{"compound": "In2O3 (cubic, Ia-3) with a substitutional P content of 9.5×10²⁰/cm³ (3.12% of In lattice sites)", "system": "ordered neutral dopants, site CN = 6 (O neighbors), undoped-host lattice (r2SCAN), site sym. 2, w/o SOC", "method": "r²SCAN", "remark": "the same calculation in HSE06 missed its lab check", "Fermi level position with respect to the valence band edge (EF − Ev) [eV]": 3.241, "increase in the optical gap ΔEg,opt [eV]": 1.618, "electron conductivity effective mass [m_e]": 0.472, "unscreened plasma frequency [eV]": 2.36}
{"compound": "wz-CdS (P6_3mc) with 1.39% Cl substitution on the S sublattice, 2.8×10²⁰ cm⁻³", "system": "non-SOC calculation, ordered array of charge-neutral dopants, undoped r2SCAN+rVV10 cell parameters", "method": "TASK on r2SCAN geometries", "remark": "the same calculation in HSE06 missed its lab check", "Fermi level position with respect to the valence band edge (EF − Ev) [eV]": 3.320, "increase in the optical gap ΔEg,opt [eV]": 0.627, "electron conductivity effective mass [m_e]": 0.334, "unscreened plasma frequency [eV]": 1.07}
{"compound": "bulk BAs (F-43m) in which 1.56% of the arsenic sites are occupied by selenium (impurity density 5.7×10²⁰ cm⁻³)", "system": "periodic dopants in the neutral charge state, lattice vectors of the r2SCAN-relaxed undoped host, spin-orbit effects omitted", "method": "r²SCAN", "remark": "the same calculation in HSE06 missed its lab check", "Fermi level position with respect to the valence band edge (EF − Ev) [eV]": 1.517, "electron conductivity effective mass [m_e]": 0.345, "unscreened plasma frequency [eV]": 1.51}
{"compound": "R3m InGaZnO4 with 11.1% of the Zn atoms replaced by Re (1.4×10²¹ cm⁻³)", "system": "crystal with separate Ga and Zn layers, periodic neutral impurities, cell held at the host r2SCAN lattice, point group 1 at the dopant, SOC neglected", "method": "HSE06 on r2SCAN geometries", "remark": "this method missed its lab check; another form is close in energy, and other methods may prefer it", "Fermi level position with respect to the valence band edge (EF − Ev) [eV]": 4.320, "increase in the optical gap ΔEg,opt [eV]": 1.323, "electron conductivity effective mass [m_e]": 0.463, "unscreened plasma frequency [eV]": 2.01}
{"compound": "InGaZnO4 (R3m) with [Tl_Zn] = 7.7×10²⁰ cm⁻³ (6.25% of all Zn sites)", "system": "Ga/Zn layer-ordered crystal, periodic neutral dopants, pristine r2SCAN cell, no SOC", "method": "r²SCAN", "remark": "the same calculation in HSE06 missed its lab check; the Fermi level is uncertain", "Fermi level position with respect to the valence band edge (EF − Ev) [eV]": 2.485, "increase in the optical gap ΔEg,opt [eV]": 0.745}
{"compound": "InAlP2:Te (space group P-4m2) with Te substituting 6.25% of P, [Te_P] = 1.4×10²¹ cm⁻³", "system": "ordered alloy, neutral dopants in a periodic supercell, undoped r2SCAN lattice parameters, without SOC", "method": "LAK on r2SCAN geometries", "remark": "the same calculation in HSE06 missed its lab check; the sampled k-points may miss some valleys", "Fermi level position with respect to the valence band edge (EF − Ev) [eV]": 2.618, "electron conductivity effective mass [m_e]": 0.476, "unscreened plasma frequency [eV]": 1.99}
{"compound": "bulk BAs (F-43m) in which 1.56% of the boron sites are occupied by germanium (impurity density 5.7×10²⁰ cm⁻³)", "system": "periodic dopants in the neutral charge state, lattice vectors of the r2SCAN-relaxed undoped host, spin-orbit effects omitted", "method": "LAK on r2SCAN geometries", "remark": "the same calculation in HSE06 missed its lab check", "Fermi level position with respect to the valence band edge (EF − Ev) [eV]": 1.824, "electron conductivity effective mass [m_e]": 0.339, "unscreened plasma frequency [eV]": 1.52}
{"compound": "bulk AlP (F-43m) in which 1.56% of the phosphorus sites are occupied by selenium (impurity density 3.8×10²⁰ cm⁻³)", "system": "periodic dopants in the neutral charge state, lattice vectors of the r2SCAN-relaxed undoped host, spin-orbit effects omitted", "method": "HSE06 on r2SCAN geometries", "remark": "this method missed its lab check", "Fermi level position with respect to the valence band edge (EF − Ev) [eV]": 2.496, "electron conductivity effective mass [m_e]": 0.369, "unscreened plasma frequency [eV]": 1.19}
{"compound": "β-Ga2O3 (C2/m) containing P_Ga defects at 6.3×10²⁰ cm⁻³ (1.67% of all Ga sites)", "system": "neutral impurity under periodic boundary conditions, site surrounded by 4 O, site-symmetry group m (Cs), cell held at the undoped r2SCAN lattice, without spin-orbit coupling", "method": "LAK on r2SCAN geometries", "remark": "the same calculation in HSE06 missed its lab check", "Fermi level position with respect to the valence band edge (EF − Ev) [eV]": 4.381, "increase in the optical gap ΔEg,opt [eV]": 1.148, "electron conductivity effective mass [m_e]": 0.460, "unscreened plasma frequency [eV]": 1.95}
{"compound": "cubic SrTiO3 (Pm-3m) containing 1.0×10²¹ cm⁻³ substitutional Ta on Ti sites (6.25% site fraction)", "system": "periodic dopants in the neutral charge state, lattice vectors of the r2SCAN-relaxed undoped host, spin-orbit effects omitted", "method": "r²SCAN", "remark": "the same calculation in HSE06 missed its lab check; forms that distort the whole host were lower", "Fermi level position with respect to the valence band edge (EF − Ev) [eV]": 2.562, "electron conductivity effective mass [m_e]": 0.727, "unscreened plasma frequency [eV]": 1.41}
{"compound": "InGaZnO4 (R3m) with La on 11.1% of the Zn sites (1.4×10²¹ cm⁻³)", "system": "crystal with Ga and Zn in separate layers, periodic array of neutral dopants, at the undoped r2SCAN lattice, no spin-orbit coupling", "method": "LAK on r2SCAN geometries", "remark": "the same calculation in HSE06 missed its lab check", "Fermi level position with respect to the valence band edge (EF − Ev) [eV]": 3.486, "increase in the optical gap ΔEg,opt [eV]": 1.519, "electron conductivity effective mass [m_e]": 0.473, "unscreened plasma frequency [eV]": 1.99}
{"compound": "anatase TiO2 (I41/amd) containing 4.6×10²⁰ cm⁻³ substitutional Sb on Ti sites (1.56% site fraction)", "system": "periodic dopants in the neutral charge state, lattice vectors of the r2SCAN-relaxed undoped host, spin-orbit effects omitted", "method": "LAK on r2SCAN geometries", "remark": "the same calculation in HSE06 missed its lab check", "Fermi level position with respect to the valence band edge (EF − Ev) [eV]": 2.995, "electron conductivity effective mass [m_e]": 0.819, "unscreened plasma frequency [eV]": 0.878}
{"compound": "GaSb (F-43m) with Si on 1.56% of the Ga sites (2.7×10²⁰ cm⁻³)", "system": "periodic array of neutral dopants, at the undoped r2SCAN+rVV10 lattice, no spin-orbit coupling", "method": "TASK on r2SCAN geometries", "remark": "the same calculation in HSE06 missed its lab check; the sampled k-points may miss some valleys", "Fermi level position with respect to the valence band edge (EF − Ev) [eV]": 1.303, "increase in the optical gap ΔEg,opt [eV]": 0.431, "electron conductivity effective mass [m_e]": 0.164, "unscreened plasma frequency [eV]": 1.52}
{"compound": "substitutionally Sb-doped MgZnO2 (Pmc21, 6.25% of Mg sites, 1.3×10²¹ cm⁻³)", "system": "ordered alloy host, neutral dopants in a periodic supercell, lattice fixed at undoped r2SCAN values, Cs site, without spin-orbit coupling", "method": "r²SCAN", "remark": "the same calculation in HSE06 missed its lab check; another form is close in energy, and other methods may prefer it; the Fermi level is uncertain", "Fermi level position with respect to the valence band edge (EF − Ev) [eV]": 3.688, "increase in the optical gap ΔEg,opt [eV]": 1.043}